According to r2SCAN+rVV10, an O atom (in a molecule with no bond to the surface; bonded to P; accepting 2 H bonds from O) of intact adsorbed BuPO3H2 on α-cristobalite SiO₂(101) slab with single (Q3) silanols at a coverage of 4.9 nm⁻² (surface coverage 0.61 nm⁻²) has a bond length O-P of 1.49 Å, a shortest hydrogen-bond length from H to its acceptor (accepted from O) of 1.60 Å and a height above the adsorbate-free surface's top heavy atom of 1.1 Å.